Calculated properties

| Crystal | Space group | System | Functional | Result | lab value |
|---|---|---|---|---|---|
| SrInGaO4 | Imma | - | DFT-PBEsol | formation energy -2.07 eV/atom | - |
| CsLiZrF6 | P312 | +1.5% biaxial strain in the (0001) plane | GW (G0W0@r2SCAN) | calculated smallest direct gap 10.76 eV | - |
| corundum-type indium sesquioxide | R-3c | under +6.75% shear between [1-100] and [11-20] | DFT (r2SCAN) | electron effective mass 0.19 m_e | unstrained In2O3 (cubic, Ia-3): electron mass = 0.3 m_e |
| CdIn2SiO6 | R3 | - | DFT-PBEsol | electron effective mass 0.20 m_e | - |
| CuAu-type copper indium sulfide | - | uniaxial strain ε = -0.5% along [110] | MS2 | energy relative to the unstrained cell 0.083 meV/atom; uniaxial stress, positive in tension -0.201 GPa | - |
| NbTiMoS6 | P3m1 | - | rVV10 | lattice constant a 3.319 Å; lattice constant c 18.18 Å; density 4.108 g/cm³; mean distance to the nearest neighbour 2.466 Å | - |
| Cu3VSe2Te2 | Cmm2 | chemically ordered, Cmm2 | DFT-PBEsol | volume 22.8 Å³/atom | - |
| PbCdSe2 | P3m1 | - | CAM-B3LYP | calculated band gap 3.69 eV | - |
| Pt3ZrTeSe7 | P3m1 | uniaxial strain ε = -3% along [11-20] | HSE06+D3(BJ) | density of states within about 0.4 eV of the Fermi level 0.087 states/eV per atom | - |
| tetragonal TaRu | - | at p = 8 GPa | DFT-PBEsol | density of states within about 0.2 eV of the Fermi level 0.969 states/eV per atom; mean Fermi velocity 5.099 10⁵ m/s | - |
| Zr2S3 | C2/m | uniaxial strain ε = -0.75% along [100] | GFN1-xTB (tight binding) | density of states within about 0.2 eV of the Fermi level 2.723 states/eV per atom; energy relative to the unstrained cell 0.161 meV/atom; uniaxial stress, positive in tension -0.440 GPa | - |
| CdSiCl6 | R-3 | - | PET-MAD-S 1.6 (machine-learned potential) | volume 22.1 Å³/atom | - |